MoOCl4 adsorbed on a full inhibitor layer of ethanol (bound by EtOH + OH* → C2H5O* + H2O; 3.4 per nm²) on amorphous SiO2 with 4.1 OH per nm² (1.45 nm² cell) was studied in transition-state theory on optB88-vdW//r2SCAN+rVV10 (remark: not checked against measurements; one patch of a glass that a learned potential made; the slab has a lower form; with estimated vibrations), where its Arrhenius activation energy of molecular desorption (400 °C) equals 0.71 eV, its log10 of the rate constant of molecular desorption in s⁻¹ (250 °C) equals 9.7, its log10 of the rate constant of molecular desorption in s⁻¹ (400 °C) equals 11.2 and its log10 of the rate constant of molecular desorption in s⁻¹ (550 °C) equals 12.2.